Computed values

With r2SCAN-D4//ωB97X-D3(BJ), we obtain for the gas-phase dissociative electron attachment e⁻ + SiH3(iPr) → SiH2(iPr)⁻ + H (remark: not checked against measurements) a thermochemical threshold energy at 0 K of 2.61 eV.
Calculations on the gas-phase dissociative ionization e⁻ + In(allyl)Me2 → InMe2 + allyl⁺ + 2 e⁻ with B2GP-PLYP-D3(BJ)//ωB97X-D3(BJ) (remark: not checked against measurements) yield a thermochemical threshold energy at 0 K of 10.06 eV.
With PBE0-D3(BJ)//ωB97X-D3(BJ), we obtain for the gas-phase dissociative electron attachment e⁻ + Ti(C5Me5)(OMe)3 → Ti(OMe)3⁻ + C5Me5 (remark: not checked against measurements) a thermochemical threshold energy at 0 K of 2.91 eV.
Calculations on the gas-phase dissociative ionization e⁻ + GeF4(SMe2) → GeF3(SMe2)⁺ + F + 2 e⁻ with ωB97M-V//ωB97X-D3(BJ) (remark: not checked against measurements) yield a thermochemical threshold energy at 0 K of 11.81 eV.
With r2SCAN-D4//ωB97X-D3(BJ), we obtain for the gas-phase DEA pathway of Ta(NH2)2 with Ta(NH2)⁻ as the ionic fragment and NH2 as the neutral fragment (remark: not checked against measurements) a thermochemical threshold energy at 0 K of 4.07 eV.
With r2SCAN-D4//ωB97X-D3(BJ), we obtain for the gas-phase dissociative electron attachment e⁻ + 4-MeOC6H4NH2 → C6H6N (SMILES Nc1cc[c]cc1) + OCH3⁻ (parent molecule: 4-methoxyaniline) (remark: not checked against measurements) a thermochemical threshold energy at 0 K of 2.58 eV.
Calculations on the gas-phase ion-pair formation e⁻ + AlH(OiPr) → AlH⁻ + OiPr⁺ (rearranged) + e⁻ with B2GP-PLYP-D3(BJ)//ωB97X-D3(BJ) (remark: not checked against measurements) yield a thermochemical threshold energy at 0 K of 9.06 eV.
With ωB97M-V//ωB97X-D3(BJ), we obtain for the gas-phase dissociative ionization e⁻ + RuO2Br2 → RuO2Br⁺ + Br + 2 e⁻ (remark: not checked against measurements; a ground state's spin is unsure) a thermochemical threshold energy at 0 K of 12.16 eV.
With PBE0-D3(BJ)//ωB97X-D3(BJ), we obtain for Co–Br bond scission on electron attachment to gas-phase CoBr giving Co⁻ and neutral Br (remark: not checked against measurements; the double hybrid and the other functionals disagree) a thermochemical threshold energy at 0 K of 2.52 eV.
Calculations on the gas-phase dissociative ionization e⁻ + Ru(acac)(CO)2 → Ru(acac)(CO) + CO⁺ + 2 e⁻ (acac: acetylacetonato) with B2GP-PLYP-D3(BJ)//ωB97X-D3(BJ) (remark: not checked against measurements) yield a thermochemical threshold energy at 0 K of 16.55 eV.
Calculations on the ionizing collision of an electron with a free GeOF molecule producing GeO + F⁺ + 2e with ωB97M-V//ωB97X-D3(BJ) (remark: not checked against measurements) yield a thermochemical threshold energy at 0 K of 20.02 eV.
Calculations on the reaction YCl3(PH3)(g) + e⁻ → YCl3⁺(g) + PH3(g) + 2e⁻ with CCSD(T)//ωB97X-D3(BJ) (remark: not checked against measurements) yield a thermochemical threshold energy at 0 K of 11.58 eV.
With B2GP-PLYP-D3(BJ)//ωB97X-D3(BJ), we obtain for the reaction NiF2(g) + e⁻ → NiF⁻(g) + F(g) (remark: not checked against measurements; a ground state's spin is unsure) a thermochemical threshold energy at 0 K of 3.73 eV.
Calculations on the gas-phase electron-impact dissociative ionization e + CHI3 → CHI2⁺ + I + 2e with PBE0-D3(BJ)//ωB97X-D3(BJ) yield a thermochemical threshold energy at 0 K of 9.66 eV.
Calculations on the gas-phase ion-pair formation e⁻ + RuF3(OH) → RuF3⁺ + OH⁻ + e⁻ with ωB97M-V//ωB97X-D3(BJ) (remark: not checked against measurements; a ground state's spin is unsure) yield a thermochemical threshold energy at 0 K of 11.53 eV.
Calculations on the ionizing collision of an electron with a free SiFBrI2 molecule producing SiFI2 + Br⁺ + 2e with PBE0-D3(BJ)//ωB97X-D3(BJ) (remark: not checked against measurements) yield a thermochemical threshold energy at 0 K of 15.47 eV.